1. CsRb$_2$PdF$_5$ (P4/mbm): r²SCAN shifted to the HSE06 gap direct optical absorption onset E$_{onset}$ at 1 μm⁻¹ 4.77 eV, calculated absorption edge offset above E$_g$ 0.07 eV, direct optical absorption onset E$_{onset}$ at 10 μm⁻¹ 7.36 eV, α at 589 nm (direct transitions only) 0.00 per μm, ideal solar cell efficiency for a 0.5 μm thick absorber with direct absorption only 0.0 %
2. CsBSe$_3$ (Cc): r²SCAN+rVV10 shifted to the HSE06 gap direct optical absorption onset E$_{onset}$ at 1 μm⁻¹ 2.80 eV, calculated absorption edge offset above E$_g$ 0.16 eV, direct optical absorption onset E$_{onset}$ at 10 μm⁻¹ 3.09 eV, α at 589 nm (direct transitions only) 0.00 per μm, ideal solar cell efficiency for a 0.5 μm thick absorber with direct absorption only 6.6 %
3. monoclinic Rb₃La₂ErSe₆ (C2/m, monoclinic): r²SCAN+rVV10 shifted to the HSE06 gap (remark: 4f levels left out) direct optical absorption onset E$_{onset}$ at 1 μm⁻¹ 3.36 eV, calculated absorption edge offset above E$_g$ 0.44 eV, direct optical absorption onset E$_{onset}$ at 10 μm⁻¹ 3.49 eV, α at 589 nm (direct transitions only) 0.00 per μm, ideal solar cell efficiency for a 0.5 μm thick absorber with direct absorption only 1.7 %
4. Ag$_7$Hf$_6$F$_{31}$ (R-3): r²SCAN shifted to the HSE06 gap direct optical absorption onset E$_{onset}$ at 1 μm⁻¹ 5.64 eV, calculated absorption edge offset above E$_g$ 0.81 eV, direct optical absorption onset E$_{onset}$ at 10 μm⁻¹ 7.81 eV, α at 589 nm (direct transitions only) 0.00 per μm, ideal solar cell efficiency for a 0.5 μm thick absorber with direct absorption only 0.0 %
5. H-form P$_4$O$_{10}$: r²SCAN+rVV10 shifted to the HSE06 gap direct optical absorption onset E$_{onset}$ at 1 μm⁻¹ 8.08 eV, calculated absorption edge offset above E$_g$ 0.37 eV, direct optical absorption onset E$_{onset}$ at 10 μm⁻¹ 8.80 eV, α at 589 nm (direct transitions only) 0.00 per μm, ideal solar cell efficiency for a 0.5 μm thick absorber with direct absorption only 0.0 %
6. Na$_2$S$_2$O$_8$ (P-1): r²SCAN shifted to the HSE06 gap direct optical absorption onset E$_{onset}$ at 1 μm⁻¹ 6.45 eV, calculated absorption edge offset above E$_g$ 0.10 eV, direct optical absorption onset E$_{onset}$ at 10 μm⁻¹ 7.44 eV, α at 589 nm (direct transitions only) 0.00 per μm, ideal solar cell efficiency for a 0.5 μm thick absorber with direct absorption only 0.0 %
7. Fr3Al2H9 (P63/mmc): r²SCAN shifted to the HSE06 gap direct optical absorption onset E$_{onset}$ at 1 μm⁻¹ 4.81 eV, calculated absorption edge offset above E$_g$ 0.76 eV, direct optical absorption onset E$_{onset}$ at 10 μm⁻¹ 5.32 eV, α at 589 nm (direct transitions only) 0.00 per μm, ideal solar cell efficiency for a 0.5 μm thick absorber with direct absorption only 0.0 %
8. InAlVCl$_6$ (P-31c): r²SCAN+U+rVV10 shifted to the HSE06 gap direct optical absorption onset E$_{onset}$ at 1 μm⁻¹ 3.93 eV, calculated absorption edge offset above E$_g$ 0.20 eV, direct optical absorption onset E$_{onset}$ at 10 μm⁻¹ 4.95 eV, α at 589 nm (direct transitions only) 0.00 per μm, ideal solar cell efficiency for a 0.5 μm thick absorber with direct absorption only 0.1 %
9. (NH4)2HPO3·H2O (P21/c): r²SCAN+rVV10 shifted to the HSE06 gap direct optical absorption onset E$_{onset}$ at 1 μm⁻¹ 7.71 eV, calculated absorption edge offset above E$_g$ 0.44 eV, direct optical absorption onset E$_{onset}$ at 10 μm⁻¹ 8.13 eV, α at 589 nm (direct transitions only) 0.00 per μm, ideal solar cell efficiency for a 0.5 μm thick absorber with direct absorption only 0.0 %
10. CsCaMnBr5 (C2/c): r²SCAN+U+rVV10 shifted to the HSE06 gap direct optical absorption onset E$_{onset}$ at 1 μm⁻¹ 5.33 eV, calculated absorption edge offset above E$_g$ 0.03 eV, direct optical absorption onset E$_{onset}$ at 10 μm⁻¹ 5.80 eV, α at 589 nm (direct transitions only) 0.00 per μm, ideal solar cell efficiency for a 0.5 μm thick absorber with direct absorption only 0.0 %
11. CsRbNiCl$_4$ (P2$_1$/m): r²SCAN+U+rVV10 shifted to the HSE06 gap direct optical absorption onset E$_{onset}$ at 1 μm⁻¹ 4.09 eV, calculated absorption edge offset above E$_g$ 0.18 eV, direct optical absorption onset E$_{onset}$ at 10 μm⁻¹ 4.79 eV, α at 589 nm (direct transitions only) 0.00 per μm, ideal solar cell efficiency for a 0.5 μm thick absorber with direct absorption only 0.0 %
12. KMgNpCl$_6$ (P-31c): r²SCAN+rVV10 shifted to the HSE06 gap direct optical absorption onset E$_{onset}$ at 1 μm⁻¹ 5.03 eV, calculated absorption edge offset above E$_g$ 1.09 eV, direct optical absorption onset E$_{onset}$ at 10 μm⁻¹ 5.14 eV, α at 589 nm (direct transitions only) 0.00 per μm, ideal solar cell efficiency for a 0.5 μm thick absorber with direct absorption only 0.0 %